Q: What does DFT (r2SCAN) give for FeIn4 (Im-3m) (spins parallel)?
A: The density of states within about 0.4 eV of the Fermi energy is 0.370 states/eV per atom, the degree of spin polarisation around E_F is 16.02 % and the maximum local spin moment is 2.488 μB.

Q: What does TM give for LaSc5SiSe3S2 (No. 8)?
A: The density of states within about 0.4 eV of the Fermi energy is 0.467 states/eV per atom.

Q: What does EV93 give for Fe3B (Pnma) (+1.5% uniaxial strain along [001])?
A: The density of states within about 0.4 eV of the Fermi energy is 0.780 states/eV per atom, the degree of spin polarisation around E_F is -20.49 % and the maximum local spin moment is 2.298 μB.

Q: What does DFT (PBEsol) give for SrCaAgMg (No. 11)?
A: The density of states within about 0.4 eV of the Fermi energy is 0.716 states/eV per atom and the energy relative to the ordered Pm structure is -26.37 meV/atom.

Q: What does DFT-LDA give for NbW3Se5Te3 (No. 156) (ε_[0001] = -1.5%, uniaxial)?
A: The density of states within about 0.4 eV of the Fermi energy is 0.263 states/eV per atom.

Q: What does rMS-RPBEl give for Sr3RuFe2O9 (No. 123)?
A: The density of states within about 0.4 eV of the Fermi energy is 0.288 states/eV per atom, the degree of spin polarisation around E_F is 0.46 % and the maximum local spin moment is 3.240 μB.

Task: estimate the DFT (r2SCAN) result for Mn3NiAl4 (No. 12).
Answer: density of states within about 0.4 eV of the Fermi energy 0.470 states/eV per atom, degree of spin polarisation around E_F -27.36 %, maximum local spin moment 3.214 μB and energy relative to the ordered Pmmm structure -3.231 meV/atom

Q: What does optPBE-vdW give for Sc3TiN4 (No. 13) (in the unit cell of Sc3CrN4)?
A: The density of states within about 0.4 eV of the Fermi energy is 0.225 states/eV per atom.